Within PET-MAD-S 1.6 (machine-learned potential), Ca4ClF7 in No. 6 (remark: doubtful: the cell and its end members may not have kept one structure) is found to have an energy of mixing from CaF2 and CaCl2 in the Pnma structure of 66.60 meV/atom.